{"formula": "Ca₂AlBiO₆", "sg": "P2₁/c", "xc": "HSEsol", "calculated E_g^dir [eV]": 3.451}
{"formula": "t-zirconium(IV) oxide", "case": "Pt_Zr, 1 in 16", "xc": "DFT-PBEsol", "ΔE_sub [eV]": 10.03}
{"formula": "IrRhGe₄(110) slab", "sg": "I4₁/amd", "case": "6.2 Å film", "xc": "HSE12+SOC", "work function [eV]": 4.64}
{"formula": "ZrPdZn₁₁", "sg": "P1̄", "case": "neutral V_Zn (next to 2 Pd and 8 Zn), 26-atom cell, from the pure elements", "xc": "PET-OMAD-S (machine-learned potential)", "formation energy [eV]": 1.03}
{"formula": "copper(II) aluminate", "sg": "Fd3̄m", "case": "Nb_Al, 1 in 8", "xc": "DFT-PBEsol", "ΔE_sub [eV]": -0.01}
{"formula": "RbNaPtC₆N₆", "sg": "P312", "xc": "DFT (LDA)", "remark": "doubtful: it includes the strain energy of another functional's geometry", "formation energy [eV/atom]": 0.08}
{"formula": "MgPd5Ga", "sg": "P4/mmm", "case": "neutral Pd-on-Mg antisite, 28-atom cell", "xc": "DFT-PBEsol", "density of states within about 0.4 eV of the Fermi energy [states/eV per atom]": 0.776}
{"formula": "Ag2GaBS4", "sg": "I-4", "case": "(100) surface, 11.0 Å film", "xc": "r2SCAN+rVV10", "E_vac − E_VBM [eV]": 5.90}
{"formula": "Co₃NiCu₂(112̄0) slab", "sg": "P6̄m2", "case": "7.4 Å film", "xc": "DFT-PBEsol", "surface formation energy [J m⁻²]": 2.57}
{"formula": "RbCaVI₂Cl₄", "sg": "C2", "xc": "DFT-r2SCAN", "total magnetic moment per atom [μ_B/atom]": 0.22}
{"formula": "MgBiS2Br", "sg": "C2/m", "case": "(100) surface, 6.3 Å film", "xc": "HISS", "remark": "doubtful: it includes the strain energy of another functional's geometry", "surface formation energy [J m⁻²]": 0.38}
{"formula": "RhPdZnGa", "sg": "P4mm", "case": "(110) surface, 6.4 Å film", "xc": "TASK", "density of states within about 0.2 eV of the Fermi energy [states/eV per atom]": 0.299}